First-principles data

With rev-vdW-DF2, we obtain for WOF adsorbed on Si-terminated tetragonal WSi2(112) precovered with 9.6 O per nm² (1.24 nm² cell) (remark: the surface itself rearranges; the layer rearranges into a higher form than its reference, and a lower one may exist; the layer has a lower arrangement that the search missed; the search may have missed a lower arrangement of the layer; may include a further rebuilding of the surface) a shortest tungsten-tungsten bond from adsorbate to surface of 2.47 Å, a minimum bond length from adsorbed-species tungsten to surface silicon of 2.53 Å, a minimum bond length from adsorbed-species oxygen to surface silicon of 1.73 Å, an intra-adsorbate W–F bond length of 1.90 Å and an intra-adsorbate W–O bond length of 1.86 Å.